Calculated properties

GaRuMg₂Sr (space group P4/mmm) by r2SCAN meta-GGA → colour CIELAB (L*) 69, colour CIELAB (a*) -2, colour CIELAB (b*) 6, colour CIELAB (C*) 6